Calculated properties

diamond (C), substitutional Sn next to interstitial C, charge -2, atom: Sn with 6 C at 1.91 to 2.46 Å, part of the defect / HSE06 ΔSCF on r2SCAN geometries (remark: such values missed their lab check, which had only other elements; one k-point can split like atoms by about 0.3 eV) / Sn 3d core-level binding energy shift relative to substitutional Sn on the C site in charge state 0 -2.58 eV
diamond-cubic Ge (Fd-3m), Sn on Ge's site next to interstitial Li, at the measured lattice, charge +1, atom: Sn with 4 Ge at 2.57 to 2.63 Å and 1 Li at 2.89 Å, part of the defect / r2SCAN ΔSCF (remark: such values missed their lab check, which had only other elements; one k-point can split like atoms by about 0.3 eV) / Sn 3d core-level binding energy shift relative to substitutional Sn on the Ge site in charge state 0 0.29 eV / initial-state term of ΔEB(Sn 3d) (reference: Sn on the Ge site, defect charge 0) 0.31 eV / final-state relaxation contribution to the Sn 3d BE shift (reference: Sn on the Ge sublattice at charge 0) -0.02 eV
zinc-blende GaAs (F-43m, #216), Mg incorporated on the Ga sublattice next to Sn incorporated on the Ga sublattice, charge 0, atom: Sn with 4 As at 2.57 to 2.61 Å, part of the defect / PBEsol ΔSCF on r2SCAN geometries (remark: such values missed their lab check, which had only other elements; one k-point can split like atoms by about 0.3 eV) / Sn 3d core-level binding energy shift relative to substitutional Sn on the Ga site in charge state +1 -0.24 eV